Computed values

Formula & System & Theory & Remark & Result \\
\hline
reorganized form of the bare monoclinic HfO$_{2}$ (001) facet after HBr adsorption to a coverage of 2.8 nm⁻² & 1.05 nm^2 surface supercell & HSE06//r2SCAN+rVV10 & - & shift of the vacuum level from the unmodified surface (against the potential deep in the slab) 0.22 eV \\
O_i in a-In-Ga-Zn-O (In:Ga:Zn = 2:1:2) & at a site where it rests at charge 0 as a peroxide ion, with O bonded to Ga at 2.12 Å, In at 2.23 Å, and O bonded to Ga at 1.94 Å, Zn at 1.97 Å & DFT (r2SCAN) & a learned potential made the glass; not checked against measurements, and a related check on crystals missed; the RPA puts such levels lower in energy; one site in one model & transition level below conduction band (0/-2) 0.56 eV \\